Calculations on fergusonite YNbO4 (space group No. 15) (+0.75% uniaxial strain along [001]) with r2SCAN+rVV10 (remark: doubtful) yield an electron effective mass of 1.52 m0. With GGA-PBE, we obtain for rhombohedral Li4NCl (space group No. 166) (-1% biaxial strain in the (0001) plane) an electron effective mass of 0.40 m0.